Calculated properties

r²SCAN+rVV10 run on TiRb2Se3 [P-1] finished: atomic volume = 34.2 A^3/atom
DFT-r2SCAN run on Ga2ZnRh3 [P4/mmm] finished: atomic volume = 13.4 A^3/atom
r²SCAN+rVV10 run on ZrP2S6 [Fdd2] finished: atomic volume = 26.5 A^3/atom
DFT-r2SCAN run on Ru3Y4 [I-43m] finished: atomic volume = 21.8 A^3/atom
r²SCAN+rVV10 run on CuPrBaTe3 [Cmcm] finished: atomic volume = 32.5 A^3/atom
DFT-r2SCAN run on LaPt10Bi [Pmmm] finished: atomic volume = 18.5 A^3/atom
DFT-r2SCAN run on Pt4PdZr [C2/m] finished: atomic volume = 16.0 A^3/atom
r²SCAN+rVV10 run on C8H20Br4N2Pb [P2_1/c] finished: atomic volume = 11.8 A^3/atom
DFT-r2SCAN run on Ga2Ag9La3 [Immm] finished: atomic volume = 21.8 A^3/atom
DFT-r2SCAN run on TiNi4Pt3 [I4/mmm] finished: atomic volume = 12.8 A^3/atom
r²SCAN+rVV10 run on SnSiS3 [P21/c] finished: atomic volume = 24.1 A^3/atom
DFT-r2SCAN run on Al9Pt4Y11 [Cmmm] finished: atomic volume = 22.6 A^3/atom